beta-H₂CdO₂, under biaxial strain of -2.4% in the (0001) plane by r²SCAN0 → calculated direct band gap 4.849 eV
LiGa2Ge (space group Fm-3m) by PET-MAD-S 1.6 (machine-learned potential) (remark: without LO-TO splitting) → highest phonon wavenumber at q = 0 (without LO–TO splitting) 246 cm⁻¹
hexagonal Zr₂RuB (space group No. 194) by AM05 → DOS near EF (about ±0.2 eV) 0.850 states/eV per atom
half-Heusler TiCoSb (space group F-43m), -1.2% biaxial strain in the (001) plane by rVV10 → volume per atom 17.1 Å³/atom
tetragonal Sr₂ZnN₂ (space group No. 139) by PBEsol → elastic constant C44 22.41 GPa, Voigt-Reuss-Hill Poisson ratio ν_VRH 0.280, aggregate compressional wave velocity VP 5.050 km s⁻¹, speed of sound (shear waves, polycrystal) 2.793 km s⁻¹, ΘD (elastic) 350.4 K
Sr4Te3S (space group Pm-3m) by PBEsol → average electron effective mass 0.34 m₀
alpha-quartz silica, under biaxial strain of -1% in the (0001) plane by BKS (force field) → total energy per atom referenced to zero strain 0.755 meV atom⁻¹, mean in-plane stress (negative in compression) -0.969 GPa
bcc molybdenum by r2SCAN → resistivity ρ at 300 K 5.4 μΩ-cm [experiment: resistivity = 5.3 μΩ cm (295 K)]
hexagonal TiZr₂NbN₄ (space group No. 187) by LDA → DOS near EF (about ±0.2 eV) 0.400 states/eV per atom
trigonal GaBPSb (space group No. 156), -4.5% uniaxial deformation along [0001], cell otherwise fixed by MACE-MPA-0 (machine-learned potential) → total energy per atom referenced to zero strain 19.32 meV atom⁻¹, σ (uniaxial, tension positive) -7.118 GPa
trigonal ordered In₀.₅Ga₀.₅N (space group No. 156), under biaxial strain of +1.2% in the (0001) plane by PBEsol → cell parameter a 3.391 Å, cell parameter along the c axis 5.453 Å, volumetric mass density 6.500 g/cc, average nearest-neighbor distance 2.001 Å, shortest N–X distance (X in the first shell) 1.929 Å, largest N–ligand distance in the first coordination shell 2.170 Å
Zn3In2 (space group R-3m) by PBEsol → volume per atom 20.0 Å³/atom